{"formula": "Tl2PbHgI6", "sg": "P1", "xc": "r2SCAN+rVV10", "nearest neighbours (Hg–I) [Å]": 2.82, "nearest neighbours (Pb–I) [Å]": 3.02, "nearest neighbours (Tl–I) [Å]": 3.41}
{"formula": "BaAg(SO4)2", "sg": "P-1", "xc": "r²SCAN", "volume [Å³ per atom]": 14}
{"formula": "Na3PaNp2N6", "sg": "C2/m", "xc": "r²SCAN", "magnetisation [T]": 0.25}
{"formula": "La2IrPd", "sg": "Amm2", "xc": "r²SCAN", "reflectance (450 nm) [%]": 53, "reflectance (550 nm) [%]": 54, "reflectance (633 nm) [%]": 55, "reflectance (650 nm) [%]": 54}
{"formula": "CaYPdZn", "sg": "Amm2", "xc": "r²SCAN", "shear modulus [GPa]": 19.7, "Young's modulus [GPa]": 53.0, "Poisson ratio": 0.35, "density [g/cm³]": 5.28, "hydrostatic bulk modulus [GPa]": 55.9, "universal anisotropy index": 0.58}
{"formula": "Hf2MoRu5B2", "sg": "P4/mbm", "xc": "r²SCAN", "states at the Fermi level per eV per atom of its element (Hf 5d)": 0.15, "states at the Fermi level per eV per atom of its element (Mo 4d)": 0.65, "states at the Fermi level per eV per atom of its element (Ru 4d)": 0.18, "states at the Fermi level per eV per atom of its element (B 2p)": 0.045}
{"formula": "La3Ni7Pd2", "sg": "R-3m", "xc": "r²SCAN", "nearest neighbours (Ni–Ni) [Å]": 2.53, "nearest neighbours (Ni–Pd) [Å]": 2.61, "nearest neighbours (La–Ni) [Å]": 2.88, "nearest neighbours (La–Pd) [Å]": 2.94}
{"formula": "Nb4Mo2C3As3", "sg": "C2/c", "xc": "r²SCAN", "formation energy [eV per atom]": -0.5}
{"formula": "LaScMnGe2", "sg": "I-4m2", "xc": "r²SCAN", "formation energy [eV per atom]": -0.8}
{"formula": "La2CdIrO6", "sg": "P21/c", "xc": "r²SCAN", "mean Bader basin volume (La) [Å³]": 17.9, "mean Bader basin volume (Cd) [Å³]": 13.4, "mean Bader basin volume (Ir) [Å³]": 12.2, "mean Bader basin volume (O) [Å³]": 12.5}
{"formula": "Zr6FeAg2", "sg": "P-62m", "xc": "r²SCAN", "formation energy [eV per atom]": 0.0}
{"formula": "FrAs4O6Br", "sg": "P6/mmm", "xc": "r2SCAN with spin–orbit coupling", "valence spin splitting [meV]": 0.00, "valence spin splitting coefficient α [eV Å]": 0.00, "conduction spin splitting [meV]": 0.00, "conduction spin splitting coefficient α [eV Å]": 0.00}
{"formula": "MgRh4Ir", "sg": "C2/m", "xc": "r²SCAN", "mean interband ε2 from 800 to 2500 nm": 93}
{"formula": "KCdNpBr6", "sg": "P-31c", "case": "237Np Mössbauer spectrum", "xc": "r²SCAN", "isomer shift against NpAl2 (Np) [mm/s]": 29}
{"formula": "PuHBr4", "sg": "P-1", "xc": "r2SCAN+rVV10", "hole mass (at 7° from b) [m_e]": 48}
{"formula": "AgTiO(PO4)", "sg": "Pna21", "xc": "r²SCAN", "formation energy [eV per atom]": -2.4}